optB88-vdW//rev-vdW-DF2 run on CH3CH2OH* → CH2CH2OH* + H* step on an Ir(111) slab with 2.5 Me-amd per nm² already adsorbed, 1.61 nm² cell, Me-amd: N,N'-dimethylacetamidinate (remark: the same calculation in rev-vdW-DF2 missed its lab check on clean surfaces' barriers) finished: activation barrier relative to the adsorbed reactant = 1.18 eV, Ea,rev (from separately adsorbed products) = 0.90 eV
ωB97M-V//r2SCAN+rVV10 run on Ge(111), with one F on each top Ge atom, etch step (*Ge)3GeF + H2O(g) + H2O(g) → (*Ge)3Ge(OH) + HF(g) + H2O(g) (H2O replacing F, with a second H2O as the proton's relay), 1.25 nm² cell (remark: not checked against measurements) finished: co-adsorption energy of both molecules before reaction (negative if bound) = -1.06 eV, net reaction energy including product desorption, relative to the separated reactants = 0.12 eV, ΔE from separated reactants to adsorbed products, prior to desorption = -1.07 eV, energy to desorb both gaseous products = 1.19 eV
PBEsol run on pristine Mo(110), band of the antisymmetric C-H stretch of CH2 bonded to C and Zn (mixed with the antisymmetric C-H stretch of CH3 bonded to C; one mode per cell) at the reacting site after the step ZnEt2 → ZnEt* + Et*, slab model with a cell area of 1.1 nm² (remark: the product may have lower forms) finished: mean bond distance of the stretching bonds = 1.106 Å
r2SCAN on HSE06 geometries run on antiferrodistortive SrTiO3, Au_Ti, charge 0, spin 1/2, about C1 symmetry, nucleus: O with 1 Ti at 1.87 Å, 1 Au at 2.14 Å and 3 Sr at 2.54 to 2.89 Å, 2.14 Å from the atom with the most spin (remark: this charge is never the stable one; some of the distortion may be the host's own; in a test radical the isotropic part was over 25% off the all-electron value) finished: ¹⁷O Fermi contact term = -118 MHz, ¹⁷O anisotropic hfi parameter (A∥ − a)/2 = -31.9 MHz